Computed values

r2SCAN with HSE06 band edges gives the point defect O_i in Al2Ca3O6 (I4/mmm, no. 139) (growth conditions most conducive to defect formation) (remark: further charges may be stable) a formation energy with Fermi level at valence band top (charge -1) of 1.78 eV and a formation energy with Fermi level at valence band top (charge -2) of 2.68 eV.
r2SCAN+rVV10 with HSE06 band edges predicts that Pb on Bi's site in BiInS3 (Pnma) (in the growth that favours it most) (remark: further charges may be stable) has a formation energy with Fermi level at valence band top (charge +1) of 0.73 eV and a formation energy with Fermi level at valence band top (charge -1) of 1.50 eV.